First-principles data

With HSE06-D3(BJ)//r2SCAN+rVV10, we obtain for the reaction [CHO2]* + Hf(NMe2)4 → NMe2* + [CHO2]Hf(NMe2)3 (Hf(NMe2)4 = tetrakis(dimethylamido)hafnium) at a full inhibitor layer of HCOOH (bound by HCOOH + OH* → CHO2* + H2O; 4.1 per nm²), less one molecule per cell, on amorphous SiO₂ with 4.1×10¹⁴ OH/cm² (surface cell area 1.45 nm²) (remark: not checked against measurements; a higher saddle may lie on the way; one patch of a glass that a learned potential made; the slab has a lower form) an ETS − E(separated reactants) of 0.06 eV and a surface reaction barrier starting from the adsorbed state of 1.05 eV.